Q: What does HSE06 on r2SCAN geometries (VASP) give for phosphorus on an antimony site at an antiphase domain boundary lying on (110) in GaSb (gallium antimonide) (space group F$\bar{4}$3m) (defect charge of 0) (remark: not checked against measurements)?
A: The E$_{seg}$ at the site nearest the fault plane, negative for binding is 0.147 eV and the E$_{seg}$ at the most stable site near the fault, negative for binding is -0.010 eV.

Q: What does r2SCAN meta-GGA give for magnesium on an aluminum site at an antiphase domain boundary lying on (110) in intermetallic IrAl (space group Pm$\bar{3}$m) (1/2[1$\bar{1}$1] translation, with the structure then moved off ideal parallel to the fault plane) (remark: not checked against measurements; the reference site may not be converged)?
A: The E$_{seg}$ at the site nearest the fault plane, negative for binding is 0.688 eV and the E$_{seg}$ at the most stable site near the fault, negative for binding is 0.280 eV.

Q: What does HSE06 on r2SCAN geometries give for Sn on N's site at the I1 stacking fault on (0001) in AlN (space group P63mc) (charge -1) (remark: not checked against measurements)?
A: The dopant segregation energy at the site closest to the fault plane, taken from the side of the polar fault with the lower dopant energy, negative values meaning segregation is favored is -0.286 eV.

Q: What does RPBE on rescaled rev-vdW-DF2 geometries give for S in place of one Si atom in the top plane of the Co/Si-terminated CoSi(100) surface (S relaxes off the site) (remark: the same calculation in rev-vdW-DF2 missed its lab check on pure metals)?
A: The impurity segregation energy, E(this site) − E(same site type 4.4 Å deep) is -2.21 eV.

Q: What does r2SCAN+rVV10 on rescaled rev-vdW-DF2 geometries give for As in place of one Nb atom 3.3 Å below the Si-terminated NbSi2(10-12) surface (remark: the same calculation in rev-vdW-DF2 missed its lab check on pure metals; metastable, as a structure with a displaced host atom lies lower; reference state: metastable, as a structure with a displaced host atom lies lower)?
A: The impurity segregation energy, E(this site) − E(same site type 4.1 Å deep) is -0.32 eV.

Task: estimate the r2SCAN+rVV10 on rescaled rev-vdW-DF2 geometries result for CuAl$_2$(001) (θ phase, Al termination) with N on one top-plane Al site (nitrogen relaxes away from the ideal site) (remark: the same calculation in rev-vdW-DF2 missed its lab check on pure metals; reference state: metastable, as a structure with a displaced host atom lies lower).
Answer: impurity segregation energy, E(this site) − E(same site type 4.7 Å deep) -0.39 eV

Task: estimate the r2SCAN (VASP) result for He interstitial at the (111) intrinsic stacking fault in Al (aluminum) (space group Fm$\bar{3}$m) (remark: not checked against measurements).
Answer: defect–fault interaction energy at the energetically preferred fault site, negative if attractive -0.295 eV

Q: What does PBEsol on r2SCAN geometries give for Mo_Ru at the (10$\bar{1}$1) CTB in Ru (ruthenium metal) (space group P6$_3$/mmc) (remark: not checked against measurements)?
A: The ΔE$_{seg}$ (smaller-volume site in the fault plane, negative = segregation favored) is 0.123 eV and the E$_{seg}$ at the most stable site near the fault, negative for binding is -0.213 eV.

Q: What does PBEsol on r2SCAN geometries give for substitutional C on the Si site at the (111) extrinsic stacking fault in Si (silicon) (space group Fd$\bar{3}$m) (defect charge of 0) (remark: not checked against measurements)?
A: The E$_{seg}$ at the site nearest the fault plane, negative for binding is 0.019 eV and the E$_{seg}$ at the most stable site near the fault, negative for binding is 0.000 eV.

Q: What does r2SCAN meta-GGA give for W_Nb at the (112) CTB in Nb (niobium metal) (space group Im$\bar{3}$m) (laterally displaced from the ideal structure) (remark: not checked against measurements)?
A: The E$_{seg}$ at the site nearest the fault plane, negative for binding is 0.138 eV and the E$_{seg}$ at the most stable site near the fault, negative for binding is 0.023 eV.

Q: What does RPBE on r2SCAN geometries give for Nb_Ta at the (112) CTB in Ta (tantalum metal) (space group Im$\bar{3}$m) (laterally displaced from the ideal structure) (remark: not checked against measurements)?
A: The E$_{seg}$ at the site nearest the fault plane, negative for binding is 0.048 eV and the E$_{seg}$ at the most stable site near the fault, negative for binding is -0.036 eV.

Q: What does r2SCAN meta-GGA give for Zr on Sc's site at the coherent twin boundary on (111) in Al3Sc (space group Pm-3m) (remark: not checked against measurements; the reference site may not be converged)?
A: The E$_{seg}$ at the site nearest the fault plane, negative for binding is 0.095 eV, the E$_{seg}$ at the most stable site near the fault, negative for binding is 0.040 eV and the change in fault energy per 1% of sites, estimated for a dilute random solid solution is 1.0 mJ/m².

Task: estimate the HSE06 on r2SCAN geometries result for tin on a nitrogen site at an I2-type (0001) stacking fault in GaN (gallium(III) nitride) (space group P6$_3$mc) (defect charge of -1) (remark: not checked against measurements).
Answer: dopant segregation energy at the site closest to the fault plane, taken from the side of the polar fault with the lower dopant energy, negative values meaning segregation is favored -0.083 eV

Q: What does RPBE on rescaled rev-vdW-DF2 geometries give for one magnesium atom substituting for nickel in the uppermost plane of the nickel-terminated (100) face of delta-Ni$_2$Si (c > a > b cell setting) (remark: the same calculation in rev-vdW-DF2 missed its lab check on pure metals; run without spin, though it may be magnetic)?
A: The impurity segregation energy, E(this site) − E(same site type 4.4 Å deep) is -1.19 eV.

Q: What does RPBE on r2SCAN geometries give for Te_Mo at the (112) CTB in Mo (molybdenum) (space group Im$\bar{3}$m) (remark: not checked against measurements)?
A: The E$_{seg}$ at the site nearest the fault plane, negative for binding is -0.342 eV and the E$_{seg}$ at the most stable site near the fault, negative for binding is -0.371 eV.

Q: What does PBEsol on r2SCAN geometries give for Bi replacing Pt at the peak of the γ-surface path for a 1/6[11$\bar{2}$] displacement on (111) in Pt (platinum) (space group Fm$\bar{3}$m) (remark: not checked against measurements)?
A: The E$_{seg}$ at the site nearest the fault plane, negative for binding is -0.350 eV.

Task: estimate the HSE06 on r2SCAN geometries (VASP) result for substitutional Tl on the Ga site at the (111) intrinsic stacking fault in GaP (gallium(III) phosphide) (space group F$\bar{4}$3m) (defect charge of 0) (remark: not checked against measurements).
Answer: E$_{seg}$ at the site nearest the fault plane, negative for binding -0.037 eV

Task: estimate the PBEsol on r2SCAN geometries result for substitutional Ir on the Cu site at the (111) extrinsic stacking fault in Cu (copper) (space group Fm$\bar{3}$m) (remark: not checked against measurements).
Answer: E$_{seg}$ at the site nearest the fault plane, negative for binding 0.027 eV and E$_{seg}$ at the most stable site near the fault, negative for binding 0.009 eV

Q: What does RPBE on r2SCAN geometries give for titanium on a hafnium site at an I2-type (0001) stacking fault in Hf (hafnium) (space group P6$_3$/mmc) (remark: not checked against measurements)?
A: The E$_{seg}$ at the site nearest the fault plane, negative for binding is 0.022 eV and the E$_{seg}$ at the most stable site near the fault, negative for binding is -0.017 eV.

Task: estimate the r2SCAN+rVV10 on rescaled rev-vdW-DF2 geometries result for substitutional Ge at the Zr site 1.1 Å below the Si-terminated ZrSi$_2$(021) surface (axes c < a < b, Ge relaxes off the site) (remark: the same calculation in rev-vdW-DF2 missed its lab check on pure metals; metastable, as a structure with a displaced host atom lies lower; reference state: metastable, as a structure with a displaced host atom lies lower).
Answer: impurity segregation energy, E(this site) − E(same site type 4.6 Å deep) -1.25 eV

Q: What does RPBE on r2SCAN geometries give for germanium on a zirconium site at an I2-type (0001) stacking fault in Zr (zirconium) (space group P6$_3$/mmc) (remark: not checked against measurements)?
A: The E$_{seg}$ at the site nearest the fault plane, negative for binding is -0.330 eV.

Q: What does RPBE on r2SCAN geometries give for gallium on a ruthenium site at an antiphase domain boundary lying on (110) in RuAl (ruthenium aluminide) (space group Pm$\bar{3}$m) (1/2[1$\bar{1}$1] translation, with the structure then moved off ideal parallel to the fault plane) (remark: not checked against measurements; the reference site may not be converged)?
A: The E$_{seg}$ at the site nearest the fault plane, negative for binding is 0.076 eV and the E$_{seg}$ at the most stable site near the fault, negative for binding is -0.006 eV.

Q: What does PBEsol on r2SCAN geometries give for Cd replacing Rh at the peak of the γ-surface path for a 1/6[11$\bar{2}$] displacement on (111) in Rh (metallic rhodium) (space group Fm$\bar{3}$m) (remark: not checked against measurements)?
A: The E$_{seg}$ at the site nearest the fault plane, negative for binding is -0.212 eV.

Q: What does r2SCAN meta-GGA give for O_Si at the (111) CTB in SiC (silicon carbide) (space group F$\bar{4}$3m) (rotation-type twin, total supercell charge 0) (remark: not checked against measurements; the reference site may not be converged)?
A: The E$_{seg}$ at the site nearest the fault plane, negative for binding is -0.001 eV and the change in fault energy per 1% of sites, estimated for a dilute random solid solution is 1.1 mJ/m².